Calculations on a nitrogen atom occupying an oxygen lattice site in monoclinic HfO2 [P2_1/c] (O site, CN = 3 (Hf), d_avg = 2.08 Å, M = 1 μB (q = +6), 0 μB (q = +5), metastable at q = +5) with DFT-r2SCAN (remark: it has rearranged away from the named sites; an unsure charge correction; one charge would lose its carrier to a band; from an extrapolated curve; such values missed their lab check) yield a relaxation energy (charge +6, from the geometry of charge +5) of 1.46 eV and a Huang Rhys factor (charge +6, from the geometry of charge +5) of 47.
Calculations on Sb on Al's site in alpha-Al2O3 [R-3c] (net spin 0 μB at charge +2 and 1 μB at charge +1) with DFT-HSE06 (remark: one charge is never the lowest (negative U); such values missed their lab check) yield a relaxation energy (charge +2, from the geometry of charge +1) of 1.85 eV, a Huang Rhys factor (charge +2, from the geometry of charge +1) of 32, an effective phonon energy (charge +2, along the +2/+1 configuration coordinate) of 51 meV, a relaxation energy (charge +1, from the geometry of charge +2) of 1.97 eV, a Huang Rhys factor (charge +1, from the geometry of charge +2) of 35 and an effective phonon energy (charge +1, along the +2/+1 configuration coordinate) of 50 meV.
With HISS, we obtain for interstitial Sc in diamond cubic Si [Fd-3m] (net spin 0 μB at charge +3 and 1 μB at charge +2) (remark: such values missed their lab check) a relaxation energy (charge +3, from the geometry of charge +2) of 0.06 eV, a Huang Rhys factor (charge +3, from the geometry of charge +2) of 2.0, an effective phonon energy (charge +3, along the +3/+2 configuration coordinate) of 31 meV, a relaxation energy (charge +2, from the geometry of charge +3) of 0.06 eV, a Huang Rhys factor (charge +2, from the geometry of charge +3) of 2.0 and an effective phonon energy (charge +2, along the +3/+2 configuration coordinate) of 31 meV.
With DD-r2SCAN, we obtain for a germanium atom occupying a nitrogen lattice site in β-Si3N4 (N site, CN = 3 (Si), d_avg = 1.74 Å, M = 1 μB (q = 0), 0 μB (q = -1), metastable at q = 0) (remark: one charge is never the lowest (negative U); it has rearranged away from the named sites; such values missed their lab check) a relaxation energy (charge 0, from the geometry of charge -1) of 1.15 eV and a relaxation energy (charge -1, from the geometry of charge 0) of 1.36 eV.